a-InGaZnO4 obtained at a quenching rate of 270 K ps⁻¹, O atom (neighbours Ga at 1.86 Å (which has 4 O), In at 2.15 Å (6 O), In at 2.35 Å (6 O), In at 2.45 Å (6 O)), quenched structure 1, no defects by HSE06 ΔSCF on r2SCAN geometries (remark: not checked against measurements; a learned potential made the glass) → core-level O 1s binding-energy shift (relative to its element's mean in the defect-free film) 0.08 eV